First-principles data

At the r2SCAN+rVV10 level, BaSrTl2I6 (R3) (remark: doubtful: it includes the strain energy of another functional's geometry) shows a formation energy of -1.67 eV/atom.
At the r2SCAN meta-GGA level, the (110) surface plane of gold oxide AuO (P2₁/c) (7.8 Å slab) shows a work function of 6.43 eV.
At the GGA-PBEsol level, the tantalum aluminum boride TaAlB (Cmcm) shows a formation energy of -0.54 eV/atom.
At the r2SCAN+D3(BJ) level, a freestanding sheet of As1 Cl1 Se1 (P3m1) (1 layer thick) shows an electron effective mass of 0.21 m_e.
According to HSE06 hybrid DFT, a neutral vacancy on the Co sublattice in intermetallic MoIr₂Co (Amm2) (32 atoms/cell) has a density of states within about 0.4 eV of the Fermi level of 0.425 states/eV per atom, a spin polarisation near the Fermi level of 11.15 %, a net spin moment of the cell of 11.69 μB and a largest spin moment on one atom of 2.136 μB.
At the r2SCAN meta-GGA level, the (010) surface plane of niobium ruthenium phosphide NbRuP (Pnma) (7.4 Å slab) shows a density of states within about 0.2 eV of the Fermi level of 0.637 states/eV per atom.
At the rVV10 level, a neutral vacancy on the Ga sublattice (site 1 of 4) in ordered GaTe₀.₂₅S₀.₇₅ (P3m1) (32 atoms/cell) (remark: doubtful) shows a net spin moment of the cell of 0.223 μB and a largest spin moment on one atom of 0.029 μB.
At the DFT-LDA level, neutral La on the Hg site in intermetallic LaHg₂Tl (Fm-3m) (32 atoms per supercell, pure elements as reference) (remark: doubtful: it includes the strain energy of another functional's geometry) shows a formation energy of 0.62 eV.